Calculated properties

Al4Ga2P3Sb3 [P-4m2], P-4m2 configuration, 44% heteroatomic pairs; AM05; E_rel (reference: P-4m2 ordering, 22% unlike pairs): 0.915 meV/atom
Hg3S2Se [P-4m2], P-4m2 configuration, 44% heteroatomic pairs; PET-OMat-S (machine-learned potential); E_rel (reference: P-4m2 ordering, 22% unlike pairs): 0.410 meV/atom